Calculated properties

rhombohedral Pt4Cu3 (R3, no. 146), neutral platinum vacancy (VPt) (site 2 of 2), 28-atom cell, Cu-rich growth conditions by r²SCAN -> formation energy 1.06 eV
cubic Fr2AgSbCl6 (Fm-3m, no. 225), neutral interstitial oxygen (O_i), relative to the pure elements, supercell of 30 atoms by HSE06 (remark: doubtful: it includes the strain energy of another functional's geometry) -> formation energy 2.79 eV
trigonal TiSnS2Se2 (P-3m1, no. 164), neutral selenium vacancy (VSe), relative to the pure elements, supercell of 54 atoms by HSE06+D3(BJ) (remark: doubtful: it includes the strain energy of another functional's geometry) -> formation energy 2.13 eV
2H-CuGaO2 (P63/mmc), neutral Ga-on-Cu antisite, 32-atom cell, from the pure elements by r²SCAN -> formation energy 0.44 eV
orthorhombic SrZn (Pnma, no. 62), neutral zinc vacancy (VZn), 32-atom cell, Sr-rich growth conditions by HSE06 (remark: doubtful: it includes the strain energy of another functional's geometry) -> formation energy 0.33 eV
trigonal Sc3IrGa5 (P31m, no. 157), neutral gallium vacancy (VGa) (9-fold site), relative to the pure elements, supercell of 27 atoms by PBEsol -> formation energy 2.06 eV
cubic RuPtAgAl (F-43m, no. 216), neutral ruthenium antisite on the platinum site (RuPt), relative to the pure elements, supercell of 32 atoms by PET-OMAD-S (machine-learned potential) -> formation energy 1.52 eV
VMo5Ge2 (P-4m2), neutral V vacancy, 32-atom cell, from the pure elements by PBEsol (remark: doubtful) -> formation energy 2.74 eV
orthorhombic InAl2NP2 (Imm2, no. 44), neutral indium vacancy (VIn), relative to the pure elements, supercell of 30 atoms by LDA (remark: doubtful: it includes the strain energy of another functional's geometry) -> formation energy 4.45 eV
monoclinic In3Ga2AlSb6 (P2, no. 3), neutral interstitial oxygen (O_i), relative to the pure elements, supercell of 24 atoms by WC (remark: doubtful: it includes the strain energy of another functional's geometry) -> formation energy -1.95 eV
tetragonal MgAg12Sn3 (P4/mmm, no. 123), neutral magnesium antisite on the silver site (MgAg) (site 2 of 5), relative to the pure elements, supercell of 32 atoms by PBEsol -> formation energy -0.49 eV
monoclinic K2NaGaI4 (P2/m, no. 10), neutral gallium antisite on the iodine site (GaI) (next to 2 Ga, 3 K and 1 Na), relative to the pure elements, supercell of 32 atoms by LDA (remark: doubtful: it includes the strain energy of another functional's geometry) -> formation energy 4.97 eV